Computed values

A B self-interstitial in cubic BN (charge +2, spin 1/2, about C3v symmetry, nucleus: B with 4 N at 1.55 to 1.59 Å, 2.48 Å from the atom with the most spin) was studied in r2SCAN on HSE06 geometries (remark: this charge is never the stable one; in a test radical the isotropic part was over 25% off the all-electron value), where its a_iso(¹¹B) equals 15.7 MHz and its A_dip(¹¹B) (A∥ = A_iso + 2A_dip) equals 1.13 MHz.